{"formula": "pyrite-type PtN2", "case": "chromium-on-platinum substitution, 1 in 8", "xc": "DFT (PBEsol)", "remark": "doubtful: the moment doesn't fit the electron count, so bands are partly filled on this k-mesh", "net μ_spin per cell [Bohr magnetons]": 2.633, "largest atomic spin magnetic moment [Bohr magnetons]": 2.530}
{"formula": "NiAs-type MgSe", "sg": "P63/mmc", "case": "neutral magnesium vacancy defect, 36-atom cell", "xc": "r2SCAN meta-GGA", "remark": "doubtful: the moment doesn't fit the electron count, so bands are partly filled on this k-mesh", "net μ_spin per cell [Bohr magnetons]": 1.232, "largest atomic spin magnetic moment [Bohr magnetons]": 0.120}
{"formula": "chromium fluoride (CrF5)", "sg": "Pbcm", "case": "chlorine-on-fluorine substitution (site 3 of 4), 1 in 20", "xc": "TASK", "net μ_spin per cell [Bohr magnetons]": 4, "largest atomic spin magnetic moment [Bohr magnetons]": 1.354}
{"formula": "HfSn4S2Se8", "sg": "P3m1", "case": "phosphorus-on-sulfur substitution (site 2 of 2), 12.5% P", "xc": "vdW-DF2", "net μ_spin per cell [Bohr magnetons]": 0.965, "largest atomic spin magnetic moment [Bohr magnetons]": 0.223}
{"formula": "In6GaP3As4", "sg": "R3m", "case": "Si substituting for As (site 4 of 4), 1 in 16", "xc": "r2SCAN meta-GGA", "remark": "doubtful: the moment doesn't fit the electron count, so bands are partly filled on this k-mesh", "net μ_spin per cell [Bohr magnetons]": 0.556, "largest atomic spin magnetic moment [Bohr magnetons]": 0.113}
{"formula": "SrBiFeTiO6", "sg": "R3", "case": "fluorine-on-oxygen substitution (next to 1 Fe and 1 Ti), 1 in 24", "xc": "DFT (PBEsol)", "remark": "not the ground state", "net μ_spin per cell [Bohr magnetons]": 19, "largest atomic spin magnetic moment [Bohr magnetons]": 3.757}
{"formula": "InAl4P4As", "sg": "R3m", "case": "neutral arsenic vacancy defect, 40-atom cell", "xc": "r2SCAN+D3(BJ)-ATM", "remark": "doubtful: the moment doesn't fit the electron count, so bands are partly filled on this k-mesh", "net μ_spin per cell [Bohr magnetons]": 0.778, "largest atomic spin magnetic moment [Bohr magnetons]": 0.077}
{"formula": "InAlN2", "sg": "Pmn21", "case": "neutral N vacancy (site 3 of 4), 32-atom cell", "xc": "r2SCAN+D4", "remark": "doubtful: the moment doesn't fit the electron count, so bands are partly filled on this k-mesh", "net μ_spin per cell [Bohr magnetons]": 0.629, "largest atomic spin magnetic moment [Bohr magnetons]": 0.029}